{"formula": "α-Al₂O₃", "case": "(Zr_{Al}–Y_{Al}) defect complex", "xc": "r2SCAN meta-GGA", "binding energy (positive if they attract) (Y_Al(0) + Zr_Al(0) → Y_Al–Zr_Al(0)) [eV]": 0.44}
{"formula": "orthorhombic BaSn₂O₃", "sg": "Pca2₁, orthorhombic", "xc": "r2SCAN+rVV10", "nearest neighbours (Sn–O) [Å]": 2.06, "nearest neighbours (Ba–O) [Å]": 2.65}
{"formula": "Al4B6O15", "sg": "R3", "case": "Be on B's site, site 9b at 0.18 0.04 0.31", "xc": "r2SCAN with HSE06 band edges", "remark": "further charges may be stable", "unpaired electrons (charge 0)": 1, "unpaired electrons (charge -1)": 0.00}
{"formula": "monoclinic Ag₂Al₂Te₃S", "sg": "C2, monoclinic", "case": "point defect Cr_{Al}, in the growth regime where the defect forms most readily", "xc": "r2SCAN+rVV10 with HSE06 band edges", "formation energy with Fermi level at valence band top (charge +2) [eV]": 1.16, "formation energy with Fermi level at valence band top (charge +1) [eV]": 0.67, "formation energy with Fermi level at valence band top (charge 0) [eV]": 1.08, "formation energy with Fermi level at valence band top (charge -1) [eV]": 2.29, "formation energy with Fermi level at valence band top (charge -2) [eV]": 4.35, "formation energy with Fermi level at valence band top (charge -3) [eV]": 7.44}
{"formula": "β-AlF₃", "case": "point defect Ge_{Al}, crystallographic site 8d, x/a = 0.25, y/b = 0.25, z/c = 0", "xc": "HSE06 hybrid DFT", "remark": "further charges may be stable", "transition level above valence band (+1/-1) [eV]": 6.41, "transition level below conduction band (+1/-1) [eV]": 3.84}
{"formula": "GaGeO3", "sg": "P-31m", "case": "(10-11) surface, ending in O over Ga", "xc": "r2SCAN meta-GGA", "outer atoms move out from slab middle (O) [Å]": 0.07}
{"formula": "kesterite-type Cu₂ZnGeTe₄", "case": "point defect Zn_{Ge}, in the growth regime where the defect forms most readily", "xc": "r2SCAN+rVV10 with HSE06 band edges", "remark": "further charges may be stable", "formation energy with Fermi level in mid gap [eV]": 0.80}
{"formula": "beta-Ga₂O₃", "sg": "C2/m, monoclinic", "case": "(Gaᵢ–S_{O}) defect complex", "xc": "HSE06 hybrid DFT", "remark": "S_O–Ga_i(+3) may not be converged", "transition level above valence band (+3/+1) [eV]": 3.63, "transition level below conduction band (+3/+1) [eV]": 0.56}
{"formula": "triclinic C₆H₅Cl₃KNO₅Ru", "sg": "P1̄, triclinic", "xc": "r2SCAN+rVV10", "exfoliation energy [meV/Å²]": 19.0, "exfoliation energy [meV/atom]": 30, "layer ionisation energy [eV]": 6.04, "layer electron affinity [eV]": 3.72}
{"formula": "orthorhombic ordered Mg₀.₂₅Cd₀.₇₅O", "sg": "Pmmm, orthorhombic", "case": "point defect Mgᵢ", "xc": "r2SCAN with HSE06 band edges", "remark": "further charges may be stable", "transition level above valence band (+2/+1) [eV]": 1.27, "transition level below conduction band (+2/+1) [eV]": 0.01, "transition level below conduction band (+1/0) [eV]": 0.00}
{"formula": "monoclinic Na₃NdSc₂Te₆", "sg": "C2/m, monoclinic", "case": "point defect Zr_{Nd}, in the growth regime where the defect forms most readily", "xc": "r2SCAN+rVV10 with HSE06 band edges", "formation energy with Fermi level in mid gap [eV]": -0.17}
{"formula": "Ba2HfTiO6", "sg": "P4mm", "case": "F on O's site, site 1b at 0.5 0.5 0.96", "xc": "r2SCAN with HSE06 band edges", "remark": "further charges may be stable", "unpaired electrons (charge +1)": 0.00, "unpaired electrons (charge 0)": 1}
{"formula": "GaAl4P5", "sg": "Imm2", "case": "(010) surface, ending in AlP over AlP and GaP", "xc": "r2SCAN meta-GGA", "surface energy [J/m2]": 1.03}
{"formula": "Sc4C3", "sg": "I-43d", "case": "N on C's site, in the growth that favours it most", "xc": "r2SCAN with HSE06 band edges", "remark": "further charges may be stable", "formation energy with Fermi level in mid gap [eV]": 0.81}
{"formula": "orthorhombic InVO₄(110) surface", "case": "terminated by half a plane of In, with O beneath, from the bulk band edges", "xc": "r2SCAN meta-GGA", "electron affinity [eV]": 4.22}
{"formula": "tetragonal Cd₃SiO₅", "sg": "P4/nmm, tetragonal", "case": "point defect Cr_{Cd}, direct coordinates 0.25 0.25 0.46, Wyckoff symbol 2c", "xc": "r2SCAN with HSE06 band edges", "remark": "further charges may be stable", "transition level above valence band (+3/+2) [eV]": 0.61, "transition level below conduction band (+3/+2) [eV]": 1.91, "transition level above valence band (+2/+1) [eV]": 1.39, "transition level below conduction band (+2/+1) [eV]": 1.13}